K3Ta2NbO9 (Cmmm), neutral F interstitial, 30-atom cell / DFT (PBEsol) / cell spin magnetic moment 1 μB / maximum local spin moment 0.579 μB
tetragonal Mn2Au3Al (P4mm, tetragonal) / MACE-MPA-0 (machine-learned potential) / G_H 27.04 GPa / Young's modulus (Voigt–Reuss–Hill average) 74.75 GPa / c11 106.2 GPa / c12 97.93 GPa / c13 94.15 GPa / c33 204.4 GPa